Task: estimate the r2SCAN+rVV10 result for C₁₀H₁₅ClN₄O₂S [P1̄, No. 2].
Answer: electron effective mass for density of states calculations 7.0 m0, effective density of states for electrons at room temperature 4.7e+20 cm^-3, energy distance from the lowest conduction band to the next 0.15 eV, effective mass of a hole (m*h) 38 m0, density-of-states mass md* for holes 15 m0 and effective valence band density of states (300 K) 1.5e+21 cm^-3

Q: What does r2SCAN give for Sr₂BiInO₆ [Pn3̄, No. 201]?
A: The electron effective mass for density of states calculations is 0.37 m0, the effective density of states for electrons at room temperature is 5.5e+18 cm^-3, the energy distance from the lowest conduction band to the next is 2.28 eV, the effective mass of a hole (m*h) is 1.8 m0, the density-of-states mass md* for holes is 3.3 m0 and the effective valence band density of states (300 K) is 1.5e+20 cm^-3.

Task: estimate the r2SCAN result for Ca2ZrTiO6 [P21/c].
Answer: electron effective mass for density of states calculations 1.3 m0, effective density of states for electrons at room temperature 3.9e+19 cm^-3, energy distance from the lowest conduction band to the next 0.04 eV, effective mass of a hole (m*h) 3.6 m0, density-of-states mass md* for holes 5.7 m0 and effective valence band density of states (300 K) 3.4e+20 cm^-3

Q: What does r2SCAN+rVV10 give for vacancy-ordered double perovskite Cs2SnCl6 [Fm-3m]?
A: The electron effective mass for density of states calculations is 0.55 m0, the effective density of states for electrons at room temperature is 1e+19 cm^-3, the energy distance from the lowest conduction band to the next is 3.83 eV, the effective mass of a hole (m*h) is 2.5 m0, the density-of-states mass md* for holes is 8.7 m0 and the effective valence band density of states (300 K) is 6.5e+20 cm^-3.

Task: estimate the r2SCAN+rVV10 result for MFM-300(Sc) (C₁₆H₈O₁₀Sc₂).
Answer: electron effective mass for density of states calculations 2.0 m0, effective density of states for electrons at room temperature 6.9e+19 cm^-3, energy distance from the lowest conduction band to the next 0.18 eV, density-of-states mass md* for holes 18 m0, effective valence band density of states (300 K) 1.9e+21 cm^-3 and splitting of the top two valence bands 0.00 eV

Task: estimate the r2SCAN+U result for ZnMoF₆ [R3̄, No. 148].
Answer: electron effective mass for density of states calculations 21 m0, effective density of states for electrons at room temperature 2.5e+21 cm^-3, E(next same-spin CB) − E(lowest CB) 2.57 eV, energy separation to the opposite-spin conduction band minimum 1.14 eV, effective mass of a hole (m*h) 8.0 m0 and density-of-states mass md* for holes 15 m0

Q: What does r2SCAN+rVV10 give for CsCuAl2Br8 [P-3]?
A: The electron effective mass for density of states calculations is 0.36 m0, the effective density of states for electrons at room temperature is 5.5e+18 cm^-3, the energy distance from the lowest conduction band to the next is 1.26 eV, the effective mass of a hole (m*h) is 19 m0, the density-of-states mass md* for holes is 18 m0 and the effective valence band density of states (300 K) is 2e+21 cm^-3.

Task: estimate the r2SCAN+U result for Co₃(AsO₄)₂ [P2₁/c, No. 14].
Answer: electron effective mass for density of states calculations 0.40 m0, effective density of states for electrons at room temperature 6.3e+18 cm^-3, E(next same-spin CB) − E(lowest CB) 0.67 eV, effective mass of a hole (m*h) 5.8 m0, density-of-states mass md* for holes 5.2 m0 and effective valence band density of states (300 K) 2.9e+20 cm^-3

Q: What does r2SCAN+U give for Sr₃CoO₅ [I4/mcm, No. 140]?
A: The electron effective mass for density of states calculations is 21 m0, the effective density of states for electrons at room temperature is 2.5e+21 cm^-3, the E(next same-spin CB) − E(lowest CB) is 0.00 eV, the effective mass of a hole (m*h) is 2.2 m0, the density-of-states mass md* for holes is 9.7 m0 and the effective valence band density of states (300 K) is 7.6e+20 cm^-3.

Q: What does r2SCAN+U give for Sr2TiMoO6 [C2/m]?
A: The electron effective mass for density of states calculations is 0.98 m0, the effective density of states for electrons at room temperature is 2.4e+19 cm^-3, the E(next same-spin CB) − E(lowest CB) is 0.53 eV, the effective mass of a hole (m*h) is 4.8 m0, the density-of-states mass md* for holes is 15 m0 and the effective valence band density of states (300 K) is 1.4e+21 cm^-3.

Task: estimate the r2SCAN result for Ba5Si2N6 [C2/m].
Answer: electron effective mass for density of states calculations 1.4 m0, effective density of states for electrons at room temperature 4e+19 cm^-3, energy distance from the lowest conduction band to the next 0.10 eV, effective mass of a hole (m*h) 1.6 m0, density-of-states mass md* for holes 1.7 m0 and effective valence band density of states (300 K) 5.5e+19 cm^-3

Q: What does r2SCAN+rVV10 give for AgAlSe₂ [P4₂/m, No. 84]?
A: The electron effective mass for density of states calculations is 0.70 m0, the effective density of states for electrons at room temperature is 1.5e+19 cm^-3, the energy distance from the lowest conduction band to the next is 0.35 eV, the effective mass of a hole (m*h) is 0.71 m0, the density-of-states mass md* for holes is 1.2 m0 and the effective valence band density of states (300 K) is 3.5e+19 cm^-3.

Task: estimate the r2SCAN+rVV10 result for K₂ReBr₄F₂ [C2/m, No. 12].
Answer: electron effective mass for density of states calculations 9.3 m0, effective density of states for electrons at room temperature 7.1e+20 cm^-3, E(next same-spin CB) − E(lowest CB) 0.60 eV, effective mass of a hole (m*h) 3.5 m0, density-of-states mass md* for holes 4.2 m0 and effective valence band density of states (300 K) 2.1e+20 cm^-3

Task: estimate the r2SCAN+U result for V(PO₄)(OH) [P1̄, No. 2].
Answer: electron effective mass for density of states calculations 3.5 m0, effective density of states for electrons at room temperature 1.6e+20 cm^-3, E(next same-spin CB) − E(lowest CB) 0.06 eV, energy separation to the opposite-spin conduction band minimum 0.82 eV, effective mass of a hole (m*h) 4.4 m0 and density-of-states mass md* for holes 3.3 m0

Q: What does r2SCAN give for K₂Hg₂(SO₃)Cl₄ [P2₁/m, No. 11]?
A: The electron effective mass for density of states calculations is 1.1 m0, the effective density of states for electrons at room temperature is 3e+19 cm^-3, the energy distance from the lowest conduction band to the next is 0.46 eV, the effective mass of a hole (m*h) is 1.5 m0, the density-of-states mass md* for holes is 2.8 m0 and the effective valence band density of states (300 K) is 1.2e+20 cm^-3.

Q: What does r2SCAN+rVV10 give for NpBr6Cl [C2/m]?
A: The electron effective mass for density of states calculations is 17 m0, the effective density of states for electrons at room temperature is 1.8e+21 cm^-3, the E(next same-spin CB) − E(lowest CB) is 0.00 eV, the effective mass of a hole (m*h) is 4.3 m0, the density-of-states mass md* for holes is 5.7 m0 and the effective valence band density of states (300 K) is 3.4e+20 cm^-3.